Computed values

Calculations on rhodium metal (No. 225) (under uniaxial tension along [221], all other stress components relaxed) with r²SCAN yield an E (small strain) of 458 GPa.